Simulation summary

amorphous InGaZnO4 of low density (5.53 g/cm³), O atom (bonded to 1 In, 1 Ga and 1 Zn; 3.42 Å from the defect) at an O vacancy (charge +2; the missing O was bonded to 2 In and 1 Ga; nearest metals In at 2.2 Å, Ga at 2.3 Å, In at 2.4 Å, In at 3.3 Å and Ga at 3.6 Å) by r2SCAN (remark: such values missed their lab check; a learned potential made the glass) -> quadrupole coupling C_Q of ¹⁷O 5.53 MHz, field-gradient asymmetry η 0.64